Simulation summary

triclinic Ag3Ru2Sb(SO4)6 (space group P1, No. 1); r²SCAN+U; crystal density: 4.28 g/cm3; signed distance to the hull of all other phases (positive above): -21 meV per atom
orthorhombic HfGeTe4 (space group Cmc2_1, No. 36); r²SCAN+rVV10; crystal density: 7.11 g/cm3; signed distance to the hull of all other phases (positive above): -14 meV per atom; atomisation energy per atom: 3.99 eV atom⁻¹; vs lab value: density 7.35 g/cm³ (orthorhombic, 113 K, X-ray density)
monoclinic LiSbO2 (space group C2/c, No. 15); optB86b-vdW; crystal density: 4.39 g/cm3; signed distance to the hull of all other phases (positive above): 48 meV per atom
hexagonal Lu3Ti2Pt3 (space group P6_3/mcm, No. 193), no spin; r2SCAN meta-GGA; crystal density: 12.91 g/cm3; atomisation energy per atom: 5.94 eV atom⁻¹; DOS at the Fermi level: 1.345 per eV per atom